First-principles data

At the hybrid DFT (HSE06) level, AlSi3C3N [P3m1] shows a computed E_g of 3.56 eV.
According to DFT (r2SCAN), rock-salt InN [Fm-3m] has a computed E_g of 0.43 eV. In experiments on InN (wurtzite, P63mc), the band gap is 0.69 eV (298 K).
According to r²SCAN+rVV10, BaPbV2O7 [P21/c, #14] has a computed E_g of 3.39 eV.
According to DD-r²SCANH with spin-orbit coupling, Li2TaNbRh2In2 [R3m] has a computed E_g of 1.10 eV.